Calculated properties

| Formula | Theory | Remark | Result |
|---|---|---|---|
| β-AlIn0.25Ga0.75O3/β-Ga2O3 on β-AlIn0.25Ga0.75O3(010) | a dielectric-dependent hybrid + SOC | this method failed a lab check: barrier for holes | valence band offset of β-AlIn0.25Ga0.75O3 with respect to β-Ga2O3 -0.061 eV |
| PbSn0.5Ti0.5O3/SrHfO3 on SrHfO3(001) | a dielectric-dependent hybrid + SOC | - | valence band offset of PbSn0.5Ti0.5O3 with respect to SrHfO3 1.184 eV; calculated E_g(PbSn0.5Ti0.5O3) 3.014 eV; calculated E_g(SrHfO3) 6.437 eV |
| LaLu0.75Al0.25O3/LaSc0.5Ga0.5O3 interface on LaSc0.5Ga0.5O3(001) | a dielectric-dependent hybrid + SOC | - | valence band offset of LaLu0.75Al0.25O3 with respect to LaSc0.5Ga0.5O3 0.575 eV; calculated E_g(LaLu0.75Al0.25O3) 6.337 eV; calculated E_g(LaSc0.5Ga0.5O3) 6.556 eV |
| InP/MgTe0.0625Se0.9375 interface on InP(110) | HSE06 + SOC | - | valence band offset of InP with respect to MgTe0.0625Se0.9375 1.059 eV; calculated E_g(InP) 1.384 eV; calculated E_g(MgTe0.0625Se0.9375) 3.198 eV |
| PbTiO3/KNb0.5Ta0.5O3 interface on SrTiO3(001) | a dielectric-dependent hybrid + SOC | - | valence band offset of PbTiO3 with respect to KNb0.5Ta0.5O3 1.212 eV; calculated E_g(PbTiO3) 2.410 eV; calculated E_g(KNb0.5Ta0.5O3) 3.378 eV |
| Ga0.8125Al0.1875N/In0.1875Al0.5625Ga0.25N interface on GaN(0001) | HSE06 + SOC | this method failed a lab check: barrier for holes | valence band offset of Ga0.8125Al0.1875N with respect to In0.1875Al0.5625Ga0.25N 0.045 eV |
| KTaO3/Bi0.5La0.5ScO3 interface on Bi0.5La0.5ScO3(001) | a dielectric-dependent hybrid + SOC | - | valence band offset of KTaO3 with respect to Bi0.5La0.5ScO3 -0.813 eV; calculated E_g(KTaO3) 3.669 eV; calculated E_g(Bi0.5La0.5ScO3) 3.841 eV |
| β-Al1.25In0.25Ga0.5O3/β-Ga0.75Al1.25O3 interface on β-Ga0.75Al1.25O3(001) | a dielectric-dependent hybrid + SOC | this method failed a lab check: barrier for holes | valence band offset of β-Al1.25In0.25Ga0.5O3 with respect to β-Ga0.75Al1.25O3 0.055 eV |
| Ge/In0.0625Ga0.9375As0.9375P0.0625 on GaAs(110) | HSE06 + SOC | - | valence band offset of Ge with respect to In0.0625Ga0.9375As0.9375P0.0625 0.573 eV; calculated E_g(Ge) 0.711 eV; calculated E_g(In0.0625Ga0.9375As0.9375P0.0625) 1.253 eV |
| SrTiO3/Sr0.5Ba0.5TiO3 interface on KTaO3(001) | a dielectric-dependent hybrid + SOC | - | valence band offset of SrTiO3 with respect to Sr0.5Ba0.5TiO3 0.011 eV; calculated E_g(SrTiO3) 3.371 eV; calculated E_g(Sr0.5Ba0.5TiO3) 3.223 eV |
| Ga0.875In0.125N/GaN interface on ZnO(10−10) | HSE06 + SOC | this method failed a lab check: barrier for holes | valence band offset of Ga0.875In0.125N with respect to GaN 0.026 eV |
| CdS0.4375Se0.4375Te0.125/InAs interface on GaSb(110) | HSE06 + SOC | - | valence band offset of CdS0.4375Se0.4375Te0.125 with respect to InAs -0.767 eV; calculated E_g(CdS0.4375Se0.4375Te0.125) 1.373 eV; calculated E_g(InAs) 0.253 eV |